Computed values

monoclinic ScAlN2 (space group C2/m) by r2SCAN -> formation energy -1.7 eV/atom
cubic KCaIrH6 (space group F-43m) by HSE06 -> Poisson's ratio (Hill average) 0.276, longitudinal speed of sound in a polycrystal 4.002 km/s, transverse speed of sound in a polycrystal 2.228 km/s, elastic Debye temperature 323.4 K
cubic CsRb2As (space group Fm-3m) by PBEsol -> lowest optical phonon at the zone centre (negative if imaginary) 48.19 cm⁻¹, birefringence (extraordinary less ordinary index) 0.000
orthorhombic PbHg2ZnTeS3 (space group Pmm2) by PBE0 -> energy of mixing from PbHg2ZnTe4 and PbHg2ZnS4 in the Pmm2 structure -2.319 meV/atom
orthorhombic Sc3InGa2N6 (space group Pmmm) by HSE06 -> calculated band gap 1.3 eV
Mg2CuSn (space group P4/mmm), on the lattice of Mg2AuSn by HSE06 -> calculated band gap 0.0 eV
tetragonal Li3SbS4 (lithium thioantimonate) (space group I-42m) by r2SCAN+D3(BJ) -> volume 21 Å³/atom
monoclinic LuHOSe (space group P21/m) by r2SCAN+D3(BJ) -> lowest optical phonon at the zone centre (negative if imaginary) 74.27 cm⁻¹, mean electronic relative permittivity 5.160, long-wavelength refractive index (mean over directions) 2.272